First-principles data

bare α-quartz SiO2(0001), closed by siloxane bridges, etch step (*O)3SiF + H2O(g) → (*O)2SiF(OH) + *OH (H2O breaking the Si-O back bond; once the site has reacted with 1 HF), 1.44 nm² cell | HSE06-D3(BJ)//r2SCAN+rVV10 with a ωB97M-V cluster correction (remark: not checked against measurements) | adsorption energy before reaction (negative if bound) -0.27 eV | reaction energy (from the separated reactants to the product) 0.12 eV